* cubic Cu (space group Fm-3m), randomly distributed substitutional Mo on Cu sites, 12.0 per 100 lattice sites, begun with parallel moments, atoms at rest, averaged over directions, two spin channels in parallel: PBEsol + Kubo-Greenwood (remark: spin mixing could raise it; relaxed without spin) residual resistivity 135 μΩ cm, residual resistivity per defect concentration 11 μΩ cm per % of sites
* amorphous Ga-Zn oxide (Ga:Zn = 1:5), Zn atom (bonded to 4 O; 1.96 Å from the defect) at an O vacancy (charge +2; the missing O was bonded to 4 Zn; nearest metals Zn at 2.0 Å, Zn at 2.2 Å, Zn at 2.6 Å, Zn at 2.9 Å and Zn at 3.3 Å): r2SCAN (remark: not checked against measurements; a learned potential made the glass; without the cell's charged background, about 0.2 eV higher per unit of positive charge; with the core hole its sign may differ) initial-state Zn 1s binding-energy shift (relative to its element's mean in the defect-free film) 0.40 eV, initial-state Zn 1s binding-energy shift (relative to the same atom without the defect) 0.73 eV
* 2×1 reconstruction of the clean Ge(001) surface, reaction AsH3(g) → AsH2* + H* (dissociative adsorption; AsH2 goes to the B atom and H to the Ge atom) at the two atoms of one dimer (bare Ge and bare B), 2.56 nm² cell: rev-vdW-DF2//r²SCAN+rVV10 (remark: not checked against measurements) adsorption energy before reaction (negative if bound) -0.70 eV, reaction energy (from the separated reactants to the product) -1.33 eV, reaction energy (from the separated reactants to the product, at the best site found) -1.72 eV
* amorphous SiO2 with 4.1 OH per nm², etch step (*O)SiF3 + HCl(g) + NH3(g) → *OH + NH3(g) + SiClF3(g) (HCl breaking the last Si-O back bond, with NH3 as the proton's relay; once the site has reacted with 2 HF), at the Si that starts bonded to F at 1.56, F at 1.57, F at 1.57 and O at 1.60 Å, whose 1.60 Å bond breaks, 1.45 nm² cell: r²SCAN+rVV10 (remark: this method missed its lab check on barriers; a barrierless path may exist; a higher saddle may lie on the way; one patch of a glass that a learned potential made; one site of one small amorphous model; the product is barely a minimum; the saddle covers only a later part of the step; the saddle covers only part of the step; the surface is metastable, as it has a lower form) reverse barrier (from the adsorbed products) 0.00 eV